1. Al (aluminium) (Fm-3m), cleavage along a (111) plane doped with V at Al sites, 1 V per 4 primitive in-plane unit cells (planar density 3.63 × 10¹⁴ cm⁻²), electrically neutral cell, fracture plane between layers initially 2.30 Å apart: PBEsol on rescaled r2SCAN geometries (remark: not checked against measurements; may be of another magnetic state) change in unrelaxed cleavage energy per V atom with respect to the pristine crystal 0.61 eV, σ_max of the rigid traction–separation curve (estimated at the r²SCAN peak position) 14.9 GPa, relative change in maximum cleavage stress with respect to the pristine crystal, estimated at the separation where the r²SCAN traction peaks 22.6 %